{"compound": "SiHF₃ adsorption on Ni-terminated δ-Ni₂Si(100), axes ordered b < a < c", "method": "rev-vdW-DF2", "remark": "some starts fell apart, so it may be short-lived", "ΔE_ZPE,ads [eV]": -0.03, "Bader charge on the adsorbate (net) [e]": -0.14, "work function change upon adsorption at one adsorbate per 1.05 nm² [eV]": 0.62, "wavenumber of the stiffest harmonic adsorbate mode [cm^-1]": 1837}
{"compound": "Al(C2H5)2I adsorbed on Al-terminated θ-CuAl2(001)", "method": "rev-vdW-DF2", "ΔE_ZPE,ads [eV]": 0, "Bader charge on the adsorbate (net) [e]": -0.40, "work function change upon adsorption at one adsorbate per 1.46 nm² [eV]": 0.11, "wavenumber of the stiffest harmonic adsorbate mode [cm^-1]": 2989}